Task: estimate the HSE06 on r2SCAN geometries result for c-BN:Ge (F-43m) with Ge_N on 1.56% of N sites, 1.3×10²¹ cm⁻³ (periodically repeated neutral impurity with 3m point symmetry, at the pure host's r2SCAN lattice constants, SOC not included) (remark: not checked against measurements; another form is close in energy, and other methods may prefer it).
Answer: shift of the valence band edge on doping (aligned at the host's cores) -0.177 eV, spectral weight kept by the valence band edge 84 %, share of the valence band edge on Ge 1.3 %, spin splitting of the valence band edge (minority minus majority) 0.024 eV, shift of the conduction band edge on doping (aligned at the host's cores) 0.008 eV and spectral weight kept by the conduction band edge 98 %

Q: What does r2SCAN molecular dynamics give for one impact of a neutral 25 eV Kr atom on bare α-quartz SiO2(0001), siloxane-reconstructed (incident along the normal, aimed at a point 0.1 Å from the highest Si atom, on a line that passes 1.57 Å from O at the top and 1.51 Å from O 0.1 Å below the top, slab at 0 K, depths below the host's highest atom, negative above it) (remark: one trajectory, not a mean)?
A: The kinetic energy of the slab (at 106.8 fs) is 8.29 eV, the kinetic energy of the slab (at 147.7 fs) is 6.65 eV, the kinetic energy of the slab (at 187.7 fs) is 7.28 eV and the kinetic energy of the slab (at 523 fs) is 2.72 eV.

Q: What does RPBE//r2SCAN+rVV10 give for the etch step (*Si)2(*SiF)SnF + F2(g) → (*Si)(*SiF)SnF2 + *SiF (F2 breaking the Sn-Si back bond; Sn in place of the reacting Si atom) on (2×1)-reconstructed Si(100) surface with each dimer atom capped by a single F (in-plane cell area of 1.18 nm²) (remark: not checked against measurements)?
A: The reaction energy (from the separated reactants to the product) is -5.49 eV.

Task: estimate the DFT (r2SCAN) result for an O atom (bonded to 1 In, 1 Ga and 1 Zn; 2.84 Å from the defect) at an O vacancy (charge 0; the missing O was bonded to 2 In, 1 Ga and 1 Zn; nearest metals In at 1.8 Å, Zn at 1.9 Å, In at 2.3 Å, Zn at 3.2 Å and Ga at 3.2 Å) in amorphous In-Ga-Zn oxide (In:Ga:Zn = 1:3:2) (remark: such values missed their lab check; a learned potential made the glass; includes a lasting rearrangement of the glass).
Answer: quadrupole coupling C_Q of ¹⁷O 3.79 MHz and field-gradient asymmetry η 0.50

Q: What does B3LYP-D4/C-PCM with no outer waters give for [MoO(C3H2O4)(H2O)3](aq) (distorted octahedral, singlet, ligand bound by 2 carboxyl O; ligand, in any protonation state: malonate)?
A: The O-H bond length of the most positive H is 0.972 Å, the zero-point energy is 347.3 kJ/mol and the coordination number of Mo is 6.

Q: What does PBEsol on HSE06 geometries give for V_N–Mg_Al in wurtzite aluminum nitride (charge +1, spin 1/2, about Cs symmetry, nucleus: Mg with 3 N at 1.99 to 2.01 Å, part of the defect, 3.33 Å from the atom with the most spin)?
A: The quadrupole coupling eQVzz/h of ²⁵Mg is 22.8 MHz and the net spin on the atom (in its Voronoi cell) is 0.145 electrons.

Q: What does HISS give for N replacing one Si atom near the interface of the Si4O5N2/Si(001) stack after H addition (Si side of interface 1, d = 7.3 Å) (remark: one site in one model; one charge is only metastable; the same calculation in HSE06 missed its lab check)?
A: The transition level above valence band of Si (+2/+1) is -0.31 eV.

Task: estimate the r2SCAN ΔSCF on r2SCAN+rVV10 geometries result for a surface Ti atom (bonded to 5 O, and to O of the adsorbate; 0.7 Å below the adsorbate-free surface's top heavy atom) beside intact adsorbed CF3COOH on bare anatase-phase TiO2 (101) substrate (surface concentration Γ = 0.86 nm⁻²) (remark: its lab check passed, but had no case like this; its calibration, in a metal, may not carry over; less sure for a transition metal in a compound).
Answer: core-level Ti 2p3/2 binding energy (from the vacuum level of the adsorbate-free surface, calibrated to one measured line) 463.51 eV

Q: What does DD-r2SCAN give for interstitial H next to interstitial O in β-Ga2O3 in C2/m (net spin 0 μB at charge +1 and 1 μB at charge 0) (remark: one charge is never the lowest (negative U))?
A: The transition level above valence band (+1/0) is 3.67 eV and the transition level below conduction band (+1/0) is 1.87 eV.

Q: What does r2SCAN+rVV10//rev-vdW-DF2 give for HCOOH(ads) → COOH(ads) + H(ads) on Mo(321) at a F precoverage of 10.8 nm⁻² (A = 1.11 nm²) (remark: the same calculation in rev-vdW-DF2 missed its lab check on clean surfaces' barriers; the layer rearranges into a higher form than its reference, and a lower one may exist)?
A: The reverse activation barrier from the separately adsorbed products is 0.68 eV.

Q: What does LAK on r2SCAN geometries give for an In atom (bonded to 5 O at 2.05 to 2.44 Å) in amorphous multicomponent oxide with In, Ga and Zn cations in a mole ratio of 1:4:1 (defect-free, melt-quenched sample 7) (remark: such values missed their lab check, which had only other elements; a learned potential made the glass)?
A: The quadrupole coupling C_Q of ¹¹⁵In is -289 MHz.

Task: estimate the optB86b-vdW result for a bilayer of GaSe-type GaInS2 (S-In-Ga-S from the bottom) on SnS2 in AbC CbbC stacking (stacking sequence read from the bottom up, capital letters denote anions, lattice-matched by strain) (remark: not checked against measurements).
Answer: energy relative to AbC AccA stacking 76.42 meV per unit cell, interlayer spacing between the facing atomic planes 3.645 Å and electrostatic potential step (vacuum above minus below) 364.0 mV